First-principles data

Ag2PbSiTe4 (I-42m) by DD-RSH-CAM → theoretical smallest valence-to-conduction band gap at the same k-point 1.624 eV
In1 N2 Y1 (I41/amd, tetragonal) by r2SCAN → electron effective mass 0.20 m0
SrGaAs (P3m1) by PBEsol → B0 45 GPa
PNO (Cc) by PBEsol → wavenumber of the lowest-lying optical phonon at the Brillouin zone centre (negative if imaginary) 209.6 cm-1, Tr(κL)/3 at room temperature 42.42 W/(m·K), isotropic average of the lattice thermal conductivity tensor at room temperature in the absence of isotopic disorder 42.46 W/(m·K)
Be1 Hg2 Mg1 Te4 (I-42m, tetragonal) by r2SCAN → wavenumber of the lowest-lying optical phonon at the Brillouin zone centre (negative if imaginary) 30.49 cm-1
ordered Si0.5Ge0.5 (Imm2, orthorhombic), under an applied pressure of 2 GPa by r2SCAN → first-shell Si bond distance (max.) 2.406 angstrom, change in cell volume -2.428 %
Br5 Fr1 K4 (Immm, orthorhombic), +3.6% strain applied along the [010] axis by PBEsol → wavenumber of the lowest-lying optical phonon at the Brillouin zone centre (negative if imaginary) 23.71 cm-1, one-third of the trace of the high-frequency dielectric tensor 2.616, n∞ (orientational average) 1.617
Cu1 La1 Y2 (P4mm, tetragonal) by BEEF-vdW → formation energy -0.08 eV atom⁻¹
C1 Hf1 N1 Ti1 (Pmma, orthorhombic) by r2SCAN → formation energy -1.28 eV atom⁻¹
Sr2WO5 (C2/c) by SOGGA (remark: doubtful: it includes the strain energy of another functional's geometry) → formation energy -2.70 eV atom⁻¹
Br1 Cl1 N1 (P-1, triclinic), (100) plane strained biaxially by +2.4% by rVV10 (remark: without LO-TO splitting) → top zone-centre optical mode 2304 cm-1
ordered Mg0.5Zn0.5O (I41/amd, tetragonal), (001) plane strained biaxially by -2.25% by rigid-ion Morse (force field) → mean atomic volume 9.0 Å³ per atom